Simulation summary

According to DFT-r2SCAN, cubic LaGa (Pm-3m) has a mean Bader charge (La) of 1.21 e and a mean Bader charge (Ga) of -1.21 e.
At the DFT-r2SCAN level, CaLaInGa (F-43m) shows a mean Bader charge (Ca) of 1.32 e, a mean Bader charge (La) of 1.23 e, a mean Bader charge (In) of -1.30 e and a mean Bader charge (Ga) of -1.24 e.
At the DFT-r2SCAN level, YbBi2O4Cl (P4/mmm) shows a mean Bader charge (Yb) of 2.20 e, a mean Bader charge (Bi) of 1.89 e, a mean Bader charge (O) of -1.30 e and a mean Bader charge (Cl) of -0.78 e.
According to r²SCAN+rVV10, tetragonal Rb2TaSeCl5 (I4mm) has a mean Bader charge (Rb) of 0.87 e, a mean Bader charge (Ta) of 2.37 e, a mean Bader charge (Se) of -0.77 e and a mean Bader charge (Cl) of -0.67 e.
At the DFT-r2SCAN level, monoclinic LiGa(SO4)2 (C2/m) shows a mean Bader charge (Li) of 0.93 e, a mean Bader charge (Ga) of 2.14 e, a mean Bader charge (S) of 4.11 e and a mean Bader charge (O) of -1.41 e.
At the DFT-r2SCAN level, orthorhombic LaNiZn2Ga (Imm2) shows a mean Bader charge (La) of 1.52 e, a mean Bader charge (Ni) of -0.69 e, a mean Bader charge (Zn) of -0.29 e and a mean Bader charge (Ga) of -0.25 e.
At the DFT-r2SCAN level, Ba3Au3In (C2/m) shows a mean Bader charge (Ba) of 1.22 e, a mean Bader charge (Au) of -1.20 e and a mean Bader charge (In) of -0.05 e.
According to r²SCAN+rVV10, hexagonal MnNb3Te6 (P6_322) has a mean Bader charge (Mn) of 0.96 e, a mean Bader charge (Nb) of 1.14 e and a mean Bader charge (Te) of -0.73 e.
At the r²SCAN+rVV10 level, orthorhombic Cu2GeTe2Se (Imm2) shows a mean Bader charge (Cu) of 0.25 e, a mean Bader charge (Ge) of 0.59 e, a mean Bader charge (Te) of -0.27 e and a mean Bader charge (Se) of -0.56 e.
According to DFT-r2SCAN, TiCu4Zn3 (P4/mmm) has a mean Bader charge (Ti) of 1.37 e, a mean Bader charge (Cu) of -0.41 e and a mean Bader charge (Zn) of 0.08 e.
According to r²SCAN+rVV10, RbPbTaS4 (P21/m) has a mean Bader charge (Rb) of 0.84 e, a mean Bader charge (Pb) of 1.15 e, a mean Bader charge (Ta) of 2.04 e and a mean Bader charge (S) of -1.01 e.
At the DFT-r2SCAN level, orthorhombic Zr2PtSi (Amm2) shows a mean Bader charge (Zr) of 1.61 e, a mean Bader charge (Pt) of -2.11 e and a mean Bader charge (Si) of -1.10 e.
At the r²SCAN+rVV10 level, tetragonal Np(BH4)4 (P4_2/nmc) shows a mean Bader charge (Np) of 2.15 e, a mean Bader charge (B) of 1.78 e and a mean Bader charge (H) of -0.58 e.
According to r²SCAN+rVV10, RbKCd2Cl6 (Cmcm) has a mean Bader charge (Rb) of 0.86 e, a mean Bader charge (K) of 0.88 e, a mean Bader charge (Cd) of 1.19 e and a mean Bader charge (Cl) of -0.69 e.
At the DFT-r2SCAN level, ScPt2Si2 (C2/m) shows a mean Bader charge (Sc) of 1.69 e, a mean Bader charge (Pt) of -1.53 e and a mean Bader charge (Si) of 0.68 e.
According to DFT-r2SCAN, trigonal Hf2Rh3Ga (P-3m1) has a mean Bader charge (Hf) of 1.72 e, a mean Bader charge (Rh) of -1.23 e and a mean Bader charge (Ga) of 0.25 e.
According to r²SCAN+rVV10, monoclinic Sc2OCl2 (C2/m) has a mean Bader charge (Sc) of 1.46 e, a mean Bader charge (O) of -1.40 e and a mean Bader charge (Cl) of -0.76 e.
At the DFT-r2SCAN level, tetragonal RhIr4Al5 (P4/mmm) shows a mean Bader charge (Rh) of -2.02 e, a mean Bader charge (Ir) of -2.32 e and a mean Bader charge (Al) of 2.26 e.
At the DFT-r2SCAN level, tetragonal MgRuSi (I4mm) shows a mean Bader charge (Mg) of 1.60 e, a mean Bader charge (Ru) of -1.56 e and a mean Bader charge (Si) of -0.04 e.
According to DFT-r2SCAN, orthorhombic HfTa2Mo (Immm) has a mean Bader charge (Hf) of 1.08 e, a mean Bader charge (Ta) of -0.06 e and a mean Bader charge (Mo) of -0.96 e.
At the DFT-r2SCAN level, cubic Er3Ni6Si2 (Im-3m) shows a mean Bader charge (Er) of 1.41 e, a mean Bader charge (Ni) of -0.54 e and a mean Bader charge (Si) of -0.41 e.
According to r²SCAN+rVV10, tetragonal Sr2GaBi5 (I4mm) has a mean Bader charge (Sr) of 1.35 e, a mean Bader charge (Ga) of -0.23 e and a mean Bader charge (Bi) of -0.49 e.
At the r²SCAN+rVV10 level, monoclinic BaSr5S6 (C2/m) shows a mean Bader charge (Ba) of 1.44 e, a mean Bader charge (Sr) of 1.53 e and a mean Bader charge (S) of -1.51 e.
According to DFT-r2SCAN, trigonal Ag2Sc2HfS6 (P-31m) has a mean Bader charge (Ag) of 0.52 e, a mean Bader charge (Sc) of 1.85 e, a mean Bader charge (Hf) of 2.24 e and a mean Bader charge (S) of -1.16 e.